First-principles data

According to DFT (PBEsol), Sr2Fe3O5 (space group Cmmm) (remark: doubtful) has a lowest optical phonon at the zone centre (negative if imaginary) of 81.36 cm⁻¹.
At the PET-MAD-S 1.6 (machine-learned potential) level, Ba2Zn4AlGaCd2 (space group Amm2) shows a lowest optical phonon at the zone centre (negative if imaginary) of 39.15 cm⁻¹.